- amorphous SiO2 with an OH coverage of 4.1 nm⁻², etch step (*O)2SiF2 + HF(g) → (*O)SiF3 + *OH (HF breaking the Si-O back bond), Si site with initial d(Si–F) = 1.58, 1.58 Å and d(Si–O) = 1.59, 1.61 Å, 1.45 nm² supercell: transition-state theory on r2SCAN+rVV10 (remark: this method missed its lab check on barriers; one patch of a glass that a learned potential made; one site of one small amorphous model; the surface is metastable, as it has a lower form) log10 of the rate of crossing the barrier in s⁻¹ (from the gas at 1 Torr, per free site, 25 °C) -4.3, log10 of the rate of crossing the barrier in s⁻¹ (from the gas at 1 Torr, per free site, 250 °C) -1.4, log10 of the rate of crossing the barrier in s⁻¹ (from the gas at 1 Torr, per free site, 600 °C) 0.2, log10 of the rate constant of crossing the barrier in s⁻¹ (from the adsorbed state, 25 °C) 0.1, log10 of the rate constant of crossing the barrier in s⁻¹ (from the adsorbed state, 250 °C) 5.4, log10 of the rate constant of crossing the barrier in s⁻¹ (from the adsorbed state, 600 °C) 8.2
- rebonded SB steps on clean Si(001)-(2×1), reaction SiH2Cl2(g) → SiHCl2* + H* (dissociative adsorption) at the two atoms of the upper terrace's last dimer (bare Si and bare Si), cell cross-section 4.73 nm² parallel to the surface: transition-state theory on r2SCAN+rVV10 (remark: this method missed its lab check on barriers; the steps were kept buckled, though a level form with spins is lower in some methods) log10 of the rate of crossing the barrier in s⁻¹ (from the gas at 1 Torr, per free site, 400 °C) 1.8, log10 of the rate of crossing the barrier in s⁻¹ (from the gas at 1 Torr, per free site, 600 °C) 1.7, log10 of the rate of crossing the barrier in s⁻¹ (from the gas at 1 Torr, per free site, 800 °C) 1.7, log10 of the rate of crossing the barrier in s⁻¹ (from the gas at 1 Torr, per free site, 1000 °C) 1.8, log10 of the rate constant of crossing the barrier in s⁻¹ (from the adsorbed state, 400 °C) 9.1, log10 of the rate constant of crossing the barrier in s⁻¹ (from the adsorbed state, 600 °C) 9.7
- Si0.5Ge0.5(100)-(2×1), with one H on each dimer atom, etch step (*Ge)(*GeH)(*Si)Si(OH) + H2O(g) → (*GeH)(*Si)Si(OH)2 + *GeH (H2O breaking the Si-Ge back bond), at the Si that starts bonded to O at 1.66, Si at 2.36, Ge at 2.40 and Ge at 2.47 Å, whose 2.40 Å bond breaks, 1.22 nm² cell: transition-state theory on HSE06-D3(BJ)//r2SCAN+rVV10 (remark: r2SCAN+rVV10 missed its lab check on barriers; one random arrangement of the alloy) log10 of the rate of crossing the barrier in s⁻¹ (from the gas at 1 Torr, per free site, 25 °C) -16.4, log10 of the rate of crossing the barrier in s⁻¹ (from the gas at 1 Torr, per free site, 250 °C) -8.7, log10 of the rate of crossing the barrier in s⁻¹ (from the gas at 1 Torr, per free site, 600 °C) -4.5, log10 of the rate constant of crossing the barrier in s⁻¹ (from the adsorbed state, 25 °C) -14.2, log10 of the rate constant of crossing the barrier in s⁻¹ (from the adsorbed state, 250 °C) -3.4, log10 of the rate constant of crossing the barrier in s⁻¹ (from the adsorbed state, 600 °C) 2.3
- Ge(111) with one Cl on each top Ge atom, etch step (*Ge)3GeCl + H(g) → (*Ge)2GeHCl + *Ge• (H• breaking the Ge-Ge back bond), simulation cell with a 1.25 nm² cross-section parallel to the surface: transition-state theory on HSE06-D3(BJ)//r2SCAN+rVV10 (remark: this method missed its lab check on barriers; semilocal DFT tends to lower or remove radicals' barriers; the saddle may be that of another motion) log10 of the rate of crossing the barrier in s⁻¹ (from the gas at 1 Torr, per free site, 25 °C) 1.8, log10 of the rate of crossing the barrier in s⁻¹ (from the gas at 1 Torr, per free site, 250 °C) 3.2, log10 of the rate of crossing the barrier in s⁻¹ (from the gas at 1 Torr, per free site, 600 °C) 4.0
- NH2/NH-terminated β-Si3N4(0001) (6.0 and 6.0 nm⁻², respectively), etch step (*N)2(*NH)Si(NH2) + HBr(g) → (*N)2(*NH)SiBr + NH3(g) (HBr replacing NH2), simulation cell with a 1.50 nm² cross-section parallel to the surface: transition-state theory on ωB97M-V//r2SCAN+rVV10 (remark: r2SCAN+rVV10 missed its lab check on barriers; a higher saddle may lie on the way; the saddle covers only a later part of the step) log10 of the rate of crossing the barrier in s⁻¹ (from the gas at 1 Torr, per free site, 25 °C) -13.6, log10 of the rate of crossing the barrier in s⁻¹ (from the gas at 1 Torr, per free site, 250 °C) -6.6, log10 of the rate of crossing the barrier in s⁻¹ (from the gas at 1 Torr, per free site, 600 °C) -2.9, log10 of the rate constant of crossing the barrier in s⁻¹ (from the start of the path, 25 °C) -18.8, log10 of the rate constant of crossing the barrier in s⁻¹ (from the start of the path, 250 °C) -5.1, log10 of the rate constant of crossing the barrier in s⁻¹ (from the start of the path, 600 °C) 2.3
- clean amorphous HfO2 surface, etch step *Hf + *OH + HCl(g) → *Hf-Cl + H2O(g) (HCl turning OH into H2O; once the site has reacted with 1 HCl), simulation cell with a 1.19 nm² cross-section parallel to the surface: transition-state theory on rev-vdW-DF2//r2SCAN+rVV10 (remark: not checked against measurements; a barrierless path may exist; one patch of a glass that a learned potential made; the products lie above the transition state) log10 of the rate of crossing the barrier in s⁻¹ (from the gas at 1 Torr, per free site, 25 °C) 2.6, log10 of the rate of crossing the barrier in s⁻¹ (from the gas at 1 Torr, per free site, 250 °C) 2.6, log10 of the rate of crossing the barrier in s⁻¹ (from the gas at 1 Torr, per free site, 600 °C) 2.7, log10 of the rate constant of crossing the barrier in s⁻¹ (from the adsorbed state, 25 °C) 6.3, log10 of the rate constant of crossing the barrier in s⁻¹ (from the adsorbed state, 250 °C) 8.6, log10 of the rate constant of crossing the barrier in s⁻¹ (from the adsorbed state, 600 °C) 9.8
- bare α-Al2O3(0001), etch step CHF3(g) → CF2 (near the surface, with no covalent bond to it) + F (on 1 Al) + H (on 1 O) (CHF3 breaking its C-F bond), 1.37 nm² cell: transition-state theory on RPBE//r2SCAN+rVV10 (remark: not checked against measurements) log10 of the rate of crossing the barrier in s⁻¹ (from the gas at 1 Torr, per free site, 250 °C) -1.2, log10 of the rate of crossing the barrier in s⁻¹ (from the gas at 1 Torr, per free site, 600 °C) 0.2, log10 of the rate constant of crossing the barrier in s⁻¹ (from the adsorbed state, 25 °C) 5.9, log10 of the rate constant of crossing the barrier in s⁻¹ (from the adsorbed state, 250 °C) 8.7
- Si(001)-(2×1):H surface, apart from the reacting sites, reaction SiHCl3(g) → SiHCl2* + Cl* (dissociative adsorption; SiHCl2 goes to the Si atom and Cl to the Ga atom) at the two atoms of one dimer (bare Si and bare Ga), cell cross-section 2.36 nm² parallel to the surface: transition-state theory on HSE06-D3(BJ)//r2SCAN+rVV10 with a ωB97M-V cluster correction (remark: r2SCAN+rVV10 missed its lab check on barriers) log10 of the rate of crossing the barrier in s⁻¹ (from the gas at 1 Torr, per free site, 400 °C) -0.2, log10 of the rate of crossing the barrier in s⁻¹ (from the gas at 1 Torr, per free site, 600 °C) 0.2, log10 of the rate of crossing the barrier in s⁻¹ (from the gas at 1 Torr, per free site, 800 °C) 0.5, log10 of the rate of crossing the barrier in s⁻¹ (from the gas at 1 Torr, per free site, 1000 °C) 0.7, log10 of the rate constant of crossing the barrier in s⁻¹ (from the adsorbed state, 400 °C) 7.4, log10 of the rate constant of crossing the barrier in s⁻¹ (from the adsorbed state, 600 °C) 8.4